## amorphous In-Ga-Zn oxide (In:Ga:Zn = 2:1:1), Ga atom (bonded to 4 O; 3.65 Å from the defect) at an O vacancy (charge 0; the missing O was bonded to 1 In, 1 Ga and 1 Zn; nearest metals Ga at 1.5 Å, In at 1.7 Å, Zn at 2.0 Å, Ga at 3.1 Å and Zn at 3.5 Å)
LAK on r2SCAN geometries results
remark: such values missed their lab check; a learned potential made the glass
NQCC C_Q for Ga-71: 8.3 MHz

## amorphous oxide with a metal composition of In:Ga:Zn = 1:3:2, Ga atom (bonded to 4 O; 3.94 Å from the defect) at interstitial H (charge -1; as H on metal; nearest metals Ga at 1.5 Å, Zn at 2.6 Å, Ga at 3.0 Å, Ga at 3.0 Å and Ga at 3.1 Å)
r2SCAN meta-GGA results
remark: such values missed their lab check; a learned potential made the glass; usually not the lowest form at this charge
NQCC C_Q for Ga-71: -19.8 MHz
electric field gradient asymmetry parameter: 0.77

## amorphous InGaZnO4 of low density (5.53 g/cm³), Ga atom (bonded to 4 O; 2.51 Å from the defect) at an O vacancy holding two H (charge +2; as one H on metal and a hydroxyl; the missing O was bonded to 2 In and 1 Zn; nearest metals In at 2.1 Å, In at 2.1 Å, Zn at 2.6 Å, Zn at 3.6 Å and Zn at 3.6 Å)
r2SCAN meta-GGA results
remark: such values missed their lab check; a learned potential made the glass
NQCC C_Q for Ga-71: -18.1 MHz
electric field gradient asymmetry parameter: 0.23

## a-GaZnO (Ga:Zn = 1:1), Ga atom (bonded to 4 O at 1.81 to 1.92 Å), melt-quench model no. 1, without defects
r2SCAN with semicore states results
remark: such values missed their lab check; a learned potential made the glass
NQCC C_Q for Ga-71: -22.3 MHz

## amorphous oxide with a metal composition of In:Ga:Zn = 1:2:1, Ga atom (bonded to 4 O; 3.38 Å from the defect) at interstitial H (charge +1; as a hydroxyl; nearest metals Zn at 2.4 Å, Zn at 2.5 Å, Zn at 2.7 Å, Ga at 3.1 Å and Ga at 3.1 Å)
r2SCAN meta-GGA results
remark: such values missed their lab check; a learned potential made the glass
NQCC C_Q for Ga-71: 18.4 MHz
electric field gradient asymmetry parameter: 0.50

## amorphous form of Ga2O3, Ga atom (bonded to 5 O; 2.67 Å from the defect) at an O vacancy (charge +2; the missing O was bonded to 3 Ga; nearest metals Ga at 2.2 Å, Ga at 2.4 Å, Ga at 2.7 Å, Ga at 3.4 Å and Ga at 3.5 Å)
r2SCAN meta-GGA results
remark: such values missed their lab check; a learned potential made the glass
NQCC C_Q for Ga-71: 19.0 MHz
electric field gradient asymmetry parameter: 0.30

## amorphous oxide with a metal composition of In:Ga:Zn = 2:3:1, Ga atom (bonded to 5 O; 3.59 Å from the defect) at an O vacancy holding one H (charge -1; as H on metal; the missing O was bonded to 1 In and 2 Ga; nearest metals Ga at 1.6 Å, Ga at 2.2 Å, In at 2.5 Å, Ga at 2.7 Å and Ga at 3.5 Å)
r2SCAN meta-GGA results
remark: such values missed their lab check; a learned potential made the glass; it may ionize in a larger cell; metals trap two of the electrons, and in HSE06 such forms are almost never as stable as charge +1
NQCC C_Q for Ga-71: -20.8 MHz
electric field gradient asymmetry parameter: 0.59

## amorphous oxide with a metal composition of In:Ga:Zn = 2:2:1, Ga atom (bonded to 4 O at 1.82 to 1.88 Å) (the higher in coupling of 2 such), melt-quench model no. 8, without defects
LAK on r2SCAN geometries results
remark: such values missed their lab check; a learned potential made the glass
NQCC C_Q for Ga-71: 18.4 MHz

## a-InGaO (In:Ga = 1:1), Ga atom (neighbours O at 1.85, 1.91, 1.93, 1.95 and 1.96 Å; nearest metal Ga at 2.94 Å; 2.54 Å from the defect) at interstitial H (charge +1; as a hydroxyl; nearest metals Ga at 2.5 Å, Ga at 2.6 Å, In at 2.7 Å, In at 3.0 Å and In at 3.0 Å)
HSE06 on r2SCAN geometries results
remark: such values missed their lab check; a learned potential made the glass
NQCC C_Q for Ga-71: 7.3 MHz
electric field gradient asymmetry parameter: 0.89

## amorphous In-Ga-Zn oxide (In:Ga:Zn = 1:1:2), Ga atom (bonded to 4 O; 3.10 Å from the defect) at an O vacancy holding one H (charge +1; as H on metal; the missing O was bonded to 1 In and 2 Zn; nearest metals Zn at 1.8 Å, In at 2.0 Å, Zn at 2.8 Å, Zn at 2.9 Å and Zn at 3.0 Å)
LAK on r2SCAN geometries results
remark: such values missed their lab check; a learned potential made the glass
NQCC C_Q for Ga-71: 10.6 MHz

## a-InGaO (In:Ga = 3:1), Ga atom (bonded to 5 O; to 4 O without the defect; 3.44 Å from the defect) at an O vacancy (charge +2; the missing O was bonded to 2 In and 2 Ga; nearest metals In at 2.2 Å, Ga at 2.4 Å, In at 2.5 Å, Ga at 2.6 Å and Ga at 3.4 Å)
HSE06 on r2SCAN geometries results
remark: such values missed their lab check; a learned potential made the glass; includes a lasting rearrangement of the glass; the sign means little, as η is near 1
NQCC C_Q for Ga-71: -12.6 MHz

## amorphous oxide with a metal composition of In:Ga:Zn = 2:1:3, Ga atom (bonded to 4 O; 3.77 Å from the defect) at interstitial H (charge -1; as H on metal; nearest metals Zn at 1.7 Å, In at 2.0 Å, Zn at 3.0 Å, In at 3.0 Å and Zn at 3.5 Å)
HSE06 on r2SCAN geometries results
remark: such values missed their lab check; a learned potential made the glass; usually not the lowest form at this charge
NQCC C_Q for Ga-71: -9.8 MHz

## amorphous oxide with a metal composition of In:Ga:Zn = 1:4:1, Ga atom (bonded to 4 O; 3.26 Å from the defect) at interstitial H (charge -1; as H on metal; nearest metals In at 1.9 Å, In at 2.0 Å, Zn at 2.8 Å, In at 2.9 Å and Ga at 3.2 Å)
LAK on r2SCAN geometries results
remark: such values missed their lab check; a learned potential made the glass; usually not the lowest form at this charge; the sign means little, as η is near 1
NQCC C_Q for Ga-71: -14.3 MHz

## amorphous oxide with a metal composition of In:Ga:Zn = 4:2:3, Ga atom (bonded to 4 O; 2.82 Å from the defect) at an O vacancy holding two H (charge +2; as one H on metal and a hydroxyl; the missing O was bonded to 2 In and 2 Ga; nearest metals Ga at 1.8 Å, Ga at 2.2 Å, In at 2.4 Å, In at 2.5 Å and Zn at 3.5 Å)
LAK on r2SCAN geometries results
remark: such values missed their lab check; a learned potential made the glass; the sign means little, as η is near 1
NQCC C_Q for Ga-71: 8.2 MHz

## amorphous oxide with a metal composition of In:Ga:Zn = 1:3:6, Ga atom (bonded to 5 O at 1.82 to 2.05 Å), melt-quench model no. 4, without defects
r2SCAN with semicore states results
remark: such values missed their lab check; a learned potential made the glass
NQCC C_Q for Ga-71: -17.8 MHz

## a-GaZnO (Ga:Zn = 5:1), Ga atom (bonded to 5 O; 3.04 Å from the defect) at an O vacancy holding one H (charge -1; as H on metal; the missing O was bonded to 3 Ga; nearest metals Ga at 1.3 Å, Ga at 2.0 Å, Ga at 2.4 Å, Ga at 3.0 Å and Ga at 3.5 Å)
r2SCAN meta-GGA results
remark: such values missed their lab check; a learned potential made the glass; metals trap two of the electrons, and in HSE06 such forms are almost never as stable as charge +1
NQCC C_Q for Ga-71: -22.3 MHz
electric field gradient asymmetry parameter: 0.63

## amorphous oxide with a metal composition of In:Ga:Zn = 3:1:2, Ga atom (bonded to 5 O; 2.41 Å from the defect) at interstitial H (charge +1; as a hydroxyl; nearest metals Zn at 2.3 Å, Ga at 2.4 Å, Zn at 2.7 Å, In at 2.8 Å and Ga at 2.9 Å)
r2SCAN meta-GGA results
remark: such values missed their lab check; a learned potential made the glass
NQCC C_Q for Ga-71: -15.1 MHz
electric field gradient asymmetry parameter: 0.45